{"formula": "Pm-3m SrTiO3(100) on Pbam Bi2Al4O9(001), fit 2", "xc": "r²SCAN+rVV10", "interfacial work of separation [J/m²]": 0.939, "shortest interfacial contact distance [Å]": 2.00, "interface dipole Δ [eV]": 1.12}
{"formula": "MoS2 (0001) [R3m]/AgYTe2 (100) [P-421m] heterojunction", "xc": "r²SCAN+rVV10 with HSE06 band edges", "valence band offset ΔE_v (positive if lower in AgYTe2) [eV]": 0.215, "conduction band offset ΔE_c (positive if lower in AgYTe2) [eV]": 0.189}
{"formula": "InxGa1−xN (x = 0.375)–InxAl1−xN (x = 0.125) heterointerface, pseudomorphic on ZnO(0001)", "xc": "HSE06 with spin–orbit coupling", "remark": "this method failed a lab check: barrier for holes", "valence band offset ΔE_v (positive if lower in In0.125Al0.875N) [eV]": 0.728}
{"formula": "BN (0001) [P63/mmc]/Ga2AsP (100) [P-4m2] [zincblende (110)] heterojunction", "xc": "r²SCAN+rVV10 with HSE06 band edges", "valence band offset ΔE_v (positive if lower in Ga2AsP) [eV]": -1.92, "conduction band offset ΔE_c (positive if lower in Ga2AsP) [eV]": 1.83}
{"formula": "ScB2 (11-20) [P6/mmm]/GaN (11-20) [P63mc] stack", "xc": "r²SCAN+rVV10 with HSE06 band edges", "remark": "this method failed a lab check: a barrier's change between two metals on one substrate", "barrier height Φ_Bn [eV]": 0.339, "barrier height Φ_Bp [eV]": 2.86}
{"formula": "film of MoC (11-20) [P-6m2] on BN (0001) [P63/mmc]", "xc": "r²SCAN+rVV10", "remark": "this method failed a lab check: work of separation", "interfacial work of separation [J/m²]": 0.475}
{"formula": "I4/mmm WSi2(001) on P63mc GaN(10-10)", "xc": "r²SCAN+rVV10 with HSE06 band edges", "remark": "this method failed a lab check: a barrier's change between two metals on one substrate", "barrier height Φ_Bn [eV]": 0.827, "barrier height Φ_Bp [eV]": 2.37}
{"formula": "R-3c LaCuO3(01-12) on Pnma MoO3(100)", "xc": "r²SCAN+rVV10 with HSE06 band edges", "remark": "this method failed a lab check: a barrier's change between two metals on one substrate", "barrier height Φ_Bn [eV]": 0.289, "barrier height Φ_Bp [eV]": 2.91}
{"formula": "Fm-3m NbN(100) on P4/mmm FePd(001)", "xc": "r²SCAN+rVV10", "interfacial work of separation [J/m²]": 2.56, "shortest interfacial contact distance [Å]": 2.12, "work function difference (NbN minus FePd) [eV]": -1.23}
{"formula": "film of Ag (111) [Fm-3m] on Li2ZrF6 (20-21) [P-31m]", "xc": "r²SCAN+rVV10", "shortest interfacial contact distance [Å]": 2.59, "interface dipole Δ [eV]": 0.326}
{"formula": "Ba2BN2F", "sg": "R-3m", "xc": "DFT-PBEsol", "bulk modulus K [GPa]": 44}
{"formula": "film of MgS (100) [Fm-3m] on HfO2 (001) [P42/nmc]", "xc": "r²SCAN+rVV10", "interfacial work of separation [J/m²]": 1.64, "shortest interfacial contact distance [Å]": 1.99, "interface dipole Δ [eV]": -0.849}
{"formula": "CaSnF6 (01-12) [R-3]/MgTiO3 (0001) [R-3] heterojunction", "xc": "r²SCAN+rVV10 with HSE06 band edges", "valence band offset ΔE_v (positive if lower in MgTiO3) [eV]": -4.59, "conduction band offset ΔE_c (positive if lower in MgTiO3) [eV]": -1.88}
{"formula": "film of MoO2 (100) [P42/mnm] on CaZrO3 (001) [Pnma]", "xc": "r²SCAN+rVV10", "shortest interfacial contact distance [Å]": 1.81, "interface dipole Δ [eV]": 2.00}
{"formula": "film of V2MoO8 (010) [Cmm2] on AlP (110) [F-43m]", "xc": "r²SCAN+rVV10", "interfacial work of separation [J/m²]": 1.79, "shortest interfacial contact distance [Å]": 1.65, "interface dipole Δ [eV]": 1.00}
{"formula": "film of Cu3Sn (001) [Pmmn] on MgO (100) [Fm-3m]", "xc": "r²SCAN+rVV10", "shortest interfacial contact distance [Å]": 2.37, "interface dipole Δ [eV]": 1.20}
{"formula": "GaAs (111)A [F-43m]/SnSe (100) [Pnma] heterojunction, fit 2", "xc": "r²SCAN+rVV10 with HSE06 band edges", "valence band offset ΔE_v (positive if lower in SnSe) [eV]": 0.152, "conduction band offset ΔE_c (positive if lower in SnSe) [eV]": 0.475}
{"formula": "BaSrO2", "sg": "R-3m", "xc": "DFT (r2SCAN)", "calculated VBM–CBM gap [eV]": 3.03}
{"formula": "Y2O2(O2)", "sg": "P21/c", "xc": "DFT (r2SCAN)", "minimum matching area on Si(111) within 2% lattice mismatch [Å²]": 193, "epitaxial strain on Si(111) (best simple match) [%]": 3.6}
{"formula": "film of KF (100) [Fm-3m] on Gd2O3 (110) [Ia-3]", "xc": "r²SCAN+rVV10", "interfacial work of separation [J/m²]": 0.613, "shortest interfacial contact distance [Å]": 2.29, "interface dipole Δ [eV]": -1.27}
{"formula": "NaSc26Bi13", "sg": "I4/mmm", "xc": "r²SCAN+rVV10", "V/N [Å^3/atom]": 24.3}
{"formula": "film of BaO (100) [Fm-3m] on TeO2 (100) [P41212]", "xc": "r²SCAN+rVV10", "interfacial work of separation [J/m²]": 0.909, "shortest interfacial contact distance [Å]": 1.90, "interface dipole Δ [eV]": -1.47}
{"formula": "PrPt2 (100) [Fd-3m]/AlSb (100) [F-43m] stack, fit 2", "xc": "r²SCAN+rVV10 with HSE06 band edges", "remark": "this method failed a lab check: a barrier's change between two metals on one substrate; 4f levels left out", "barrier height Φ_Bn [eV]": 1.06, "barrier height Φ_Bp [eV]": 0.497}
{"formula": "film of CaPtO3 (110) [Cmcm] on Y2O3 (110) [Ia-3]", "xc": "r²SCAN+rVV10", "interfacial work of separation [J/m²]": 2.66, "shortest interfacial contact distance [Å]": 2.02, "interface dipole Δ [eV]": 1.34}
{"formula": "F-43m GaN(100) on P-4m2 HgCdTe2(001) [zincblende (100)]", "xc": "r²SCAN+rVV10 with HSE06 band edges", "valence band offset ΔE_v (positive if lower in HgCdTe2) [eV]": -1.60, "conduction band offset ΔE_c (positive if lower in HgCdTe2) [eV]": 0.967}
{"formula": "film of BaMg2As2 (0001) [P-3m1] on GaSe (0001) [P63/mmc]", "xc": "r²SCAN+rVV10", "interfacial work of separation [J/m²]": 0.303, "shortest interfacial contact distance [Å]": 3.18, "interface dipole Δ [eV]": -0.00224}
{"formula": "film of SrTiO3 (110) [Pm-3m] on TiS3 (001) [P21/m], fit 2", "xc": "r²SCAN+rVV10", "interfacial work of separation [J/m²]": 0.321, "shortest interfacial contact distance [Å]": 2.77, "interface dipole Δ [eV]": 0.0814}
{"formula": "V3Si/ZnSe (110) metal-semiconductor junction", "xc": "DFT (r2SCAN)", "energy per unit interface area [J/m²]": 0.950}
{"formula": "W (110) deposited on LaAlO3 (10−10) (rhombohedral perovskite type)", "xc": "r²SCAN+rVV10", "remark": "this method failed a lab check: a work of adhesion's change between two substrates", "interfacial work of separation [J/m²]": 1.67, "interfacial work of adhesion (bounded above by 2γ of the metal) [J/m²]": 1.67, "contact angle θ [°]": 125}
{"formula": "P63/mmc Be(0001) on Fd-3m MgAl2O4(100)", "xc": "r²SCAN+rVV10", "shortest interfacial contact distance [Å]": 1.60}
{"formula": "TiGe2/InAs (110) metal-semiconductor junction", "xc": "DFT (r2SCAN)", "energy per unit interface area [J/m²]": 1.04}
{"formula": "KMgF3 (100) [Pm-3m]/Sr3V2O8 (0001) [R-3m] heterojunction", "xc": "r²SCAN+rVV10 with HSE06 band edges", "valence band offset ΔE_v (positive if lower in Sr3V2O8) [eV]": -2.41, "conduction band offset ΔE_c (positive if lower in Sr3V2O8) [eV]": 2.15}